Simulation summary

We ran r2SCAN meta-GGA on PdCu5Al2 (space group P4/mmm) and found that its width of the photon-energy range with indefinite permittivity is 0.00 eV, its C*<sub>ab</sub> is 15, its CIELAB lightness is 86.3, its a* (redness/greenness) is 4, its yellowness (b*) is 15 and its minimum plasma energy over polarizations is 5.69 eV.

When WC-type NbN (space group P-6m2) is calculated with r2SCAN meta-GGA, the width of the photon-energy range with indefinite permittivity is 0.00 eV, the C*<sub>ab</sub> is 2, the CIELAB lightness is 72, the a* (redness/greenness) is 0.00, the yellowness (b*) is -2 and the solar absorptance of a flat surface is 57 %.